Simulation summary

formula	symmetry	case	method	remark	result
Se1 Zn1	-	rhenium-on-zinc substitution	DFT-r2SCAN	-	Bader charge of the Re atom in charge state +3 1.06 e; Bader charge of the Re atom in charge state +2 0.96 e; Bader charge of the Re atom in charge state +1 0.82 e
tetragonal PbTiO3	P4mm	Re on Pb's site	DFT-r2SCAN	this charge state isn't settled	Bader charge of the Re atom in charge state +4 2.74 e; Bader charge of the Re atom in charge state +3 2.53 e; Bader charge of the Re atom in charge state +2 2.20 e; Bader charge of the Re atom in charge state -1 1.12 e; Bader charge of the Re atom in charge state -3 0.64 e
ordered Hf0.5Zr0.5O2	Cmmm	rhenium-on-hafnium substitution	DFT-r2SCAN	-	Bader charge of the Re atom in charge state -3 1.37 e